NH2NH on I-precovered Mo(321) (6.3 I/nm²) (periodic surface cell of 1.11 square nanometres) was studied in rev-vdW-DF2, where its d_min(N–Mo), adsorbate N to surface Mo equals 2.12 angstrom, its d(N–H) in the adsorbate equals 1.03 angstrom and its nitrogen–nitrogen bond length in the adsorbate equals 1.45 angstrom.